## diamond-cubic germanium (Fd-3m), Cr<sub>Ge</sub>, charge q = 0, 2S = 2
HSE06 results
remark: from a small supercell, whose images affect the defect strongly
distance between Cr and its 4 nearest Ge neighbours: 2.48 Å
harmonic chromium–germanium stretch constant for the 4 closest germanium atoms: 6.2 eV/Å²